Calculated properties

[SevenNet-0+D3(BJ) (machine-learned potential)] BaHfO6Ti2 (#31), Y-for-Ba substitution, 1/4 substitution: substitution energy = -0.5 eV
[SOGGA] In7PAsSb5 (P1), Bi substituting for Sb (site 4 of 5), 1 in 10 (remark: doubtful: it includes the strain energy of another functional's geometry): substitution energy = 0.3 eV
[r²SCAN+rVV10] CaCuS3Sc (#63), Sr-for-Sc substitution, 1/6 substitution: substitution energy = 1.7 eV
[MACE-MPA-0 (machine-learned potential)] MgHg2STe2 (Cm), Cl substituting for Te (next to 3 Hg and 1 Mg), 1 in 12: substitution energy = -1.0 eV
[vdW-DF2] barium bismuthate (#2), Pb-for-Bi substitution (site 2 of 2), 1/6 substitution (remark: doubtful: it includes the strain energy of another functional's geometry): substitution energy = 0.7 eV
[DFT-r2SCAN] Pd5Zn4Zr (#123), Al-for-Zn substitution (site 2 of 2), 1/16 substitution: substitution energy = -0.6 eV
[DFT-PBEsol] C54 TiSi2 (Fddd), Re substituting for Si, 1 in 24: substitution energy = 1.8 eV
[MACE-MPA-0 (machine-learned potential)] N4Ti2Zr (#63), Ga-for-Ti substitution, 1/12 substitution: substitution energy = 4.2 eV